DFT results

MACE-MPA-0 (machine-learned potential) run on Ta3NbNi2Si4 (No. 8) finished: volume per atom = 14.0 A^3/atom
r2SCAN run on Nb2Ni (I4/mcm), Zr substituting for Nb, 1 in 16 finished: lattice constant a = 6.220 Å, lattice constant c = 4.877 Å, mean dopant-site bond length (CN = 15) = 3.021 Å, relative change in volume per atom = 0.951 %
HSE06 run on InGa3Al2N6 (100) surface (No. 5), film thickness 4.8 Å finished: conduction band minimum below the vacuum level = 3.88 eV
PBEsol run on MgNi2SbO6 (No. 146), Ni-site Pd (site 2 of 2), 1 in every 8 substituted finished: substitution energy E_sub = 1.20 eV
SOGGA run on Pd13Cu3 (No. 38), neutral Pd on the Cu site (next to 2 Cu and 10 Pd), periodic cell with 32 atoms finished: DOS within ~0.4 eV of EF = 1.533 states/eV per atom
SCAN run on Ga3AlPAs3 (P3m1) finished: theoretical maximum bandgap in the neighbourhood of the Fermi energy = 1.193 eV, theoretical energy gap between occupied and unoccupied states = 1.193 eV
HSE06 run on Nb6PtGa (I4/mmm), (100) surface, 7.1 Å film finished: DOS within ~0.2 eV of EF = 0.812 states/eV per atom
HSE06 run on Sc3S2 (R-3c) (remark: doubtful: it includes the strain energy of another functional's geometry) finished: formation enthalpy = -1.57 eV atom⁻¹
r2SCAN-L run on Mo3Si4C7 (No. 160) finished: DOS within ~0.4 eV of EF = 0.364 states/eV per atom
r2SCAN0 run on LiBa4Bi3O12 (No. 229) finished: theoretical bandgap = 2.93 eV
r2SCAN run on CaY2Se4 (P2/m), Bi substituting for Se (4-fold site), 1 in 16 finished: total spin moment ms of the cell = 1 Bohr magnetons, largest single-site spin moment (m_max) = 0.417 Bohr magnetons
r2SCAN run on Ga4P3Sb (No. 38), P-site Ge (site 1 of 2), doped with 16.7% germanium finished: lattice constant a = 3.968 Å, cell length b = 8.050 Å, lattice constant c = 11.29 Å, mean dopant-site bond length (CN = 4) = 2.424 Å, relative change in volume per atom = 1.243 %
vdW-DF-cx run on Ba2Mg2AsPH2 (No. 157) (remark: doubtful: it includes the strain energy of another functional's geometry) finished: formation enthalpy = -0.93 eV atom⁻¹
HSE06 run on vacancy-ordered double perovskite Cs2HfBr6 (111) surface (No. 225), film thickness 6.2 Å finished: theoretical bandgap = 4.68 eV
HSE06 run on CaV2O6 (No. 12), O-site Se (site 1 of 3), 1 in every 36 substituted finished: theoretical maximum bandgap in the neighbourhood of the Fermi energy = 2.873 eV, theoretical energy gap between occupied and unoccupied states = 2.873 eV
MS2 run on HgIn2PbBr4 (No. 12) finished: electron effective mass m* = 0.36 m0